First-principles data

c-Si, (Si_i + Bi_Si) complex, charge 0, spin 1/2, about Cs symmetry, nucleus: Bi with 5 Si at 2.53 to 3.06 Å, part of the defect and with the most spin; HSE06 (remark: the isotropic part lacks core polarization); isotropic ²⁰⁹Bi hyperfine coupling a -764 MHz; axial ²⁰⁹Bi hyperfine coupling b (A∥ = a + 2b) 450 MHz
β-Si3N4, Bi_Si, charge -2, spin 1/2, about Cs symmetry, nucleus: Bi with 4 N at 2.17 to 2.55 Å, part of the defect and with the most spin; r2SCAN on HSE06 geometries (remark: the isotropic part lacks core polarization); isotropic ²⁰⁹Bi hyperfine coupling a -1891 MHz; axial ²⁰⁹Bi hyperfine coupling b (A∥ = a + 2b) 689 MHz
alpha-Ge, (C_Ge + Bi_Ge) complex, at the measured lattice, charge 0, spin 1/2, about C3v symmetry, nucleus: Bi with 1 C at 2.56 Å and 3 Ge at 2.71 to 2.72 Å, part of the defect, 2.56 Å from the atom with the most spin; PBEsol on HSE06 geometries (remark: the isotropic part lacks core polarization); isotropic ²⁰⁹Bi hyperfine coupling a 5135 MHz; axial ²⁰⁹Bi hyperfine coupling b (A∥ = a + 2b) 7.03 MHz